First-principles data

- glassy Si₀.₇Y₀.₂₄Al₀.₀₆O₀.₇₄N₀.₇₄: r²SCAN+rVV10 (remark: a learned potential made the glass; this method failed its lab check; its conductivities tend to be low) Allen-Feldman thermal conductivity (600 K) 1.14 W/(m K)
- glassy Te₅₀Ge₃₅Se₁₅: r²SCAN+rVV10 (remark: a learned potential made the glass; this method failed its lab check; its conductivities tend to be low) Allen-Feldman thermal conductivity (600 K) 0.143 W/(m K)
- amorphous Sc2O3, Ti on Sc's site, mean over sites: HSE06 hybrid DFT (remark: this method failed its lab check; a learned potential made the glass) transition level above valence band (+1/0) 3.69 eV, transition level below conduction band (+1/0) 1.80 eV, transition level above valence band (0/-1) 4.82 eV, transition level below conduction band (0/-1) 0.66 eV
- glassy SnO₂-ZnO-WO₃ (molar ratio 77:13:10): r²SCAN with HSE06's shift (remark: a learned potential made the glass) calculated Tauc gap 2.836 eV, refractive index at 633 nm 2.046